Calculated properties

When a neutral interstitial hydrogen atom in cubic BaCaZnIn (F-43m) (32-atom host supercell) is calculated with r²SCAN+SOC, the DOS near E_F (about ±0.4 eV) is 0.646 states/eV per atom. We ran LDA on a neutral B interstitial in Y5Co2Cu (Fmmm) (32-atom cell) and found that its DOS near E_F (about ±0.4 eV) is 1.055 states/eV per atom. When a manganese-on-copper substitution in orthorhombic CoAg2Cu (Pmm2) (12.5% Mn doping) is calculated with PBEsol, the DOS near E_F (about ±0.4 eV) is 0.840 states/eV per atom, the spin polarisation in the vicinity of the Fermi level is -61.89 %, the net μ_spin per cell is 16.61 μ_B and the highest spin magnetic moment among all atomic sites is 3.595 μ_B. When a zinc-on-silver substitution in tetragonal Ni3AgCu2Sn2 (P-4m2) (sublattice concentration 1/4) is calculated with HSE06, the DOS near E_F (about ±0.4 eV) is 0.355 states/eV per atom. When Zn substituting for Ge (site 2 of 2) in Sr2AuGe3 (Fmmm) (1 in 12) is calculated with r²SCAN, the DOS near E_F (about ±0.4 eV) is 0.293 states/eV per atom. When a neutral native silicon interstitial in monoclinic La6SiP2S3 (C2/m) (36-atom host supercell) is calculated with vdW-DF3-opt2, the DOS near E_F (about ±0.4 eV) is 0.381 states/eV per atom. We ran HSE06 on a neutral tin vacancy in cubic Sc6Sn2O (Fm-3m) (36-atom host supercell) and found that its DOS near E_F (about ±0.4 eV) is 0.893 states/eV per atom. When a neutral interstitial oxygen atom in monoclinic Pd2Cu3 (C2/m) (30-atom host supercell) is calculated with SG4, the DOS near E_F (about ±0.4 eV) is 0.504 states/eV per atom.